formula & space group & system & theory & result \\
\hline
Ba$_{3}$ScO & Pm$\bar{3}$m & - & HSE & computed bandgap energy 0.00 eV \\
Ta$_{2}$NbMoCo$_{12}$ & C2 & neutral Co vacancy (site 1 of 6), 32-atom supercell & GGA-PBEsol & DOS within ~0.4 eV of E$_{F}$ 1.039 states/eV per atom \\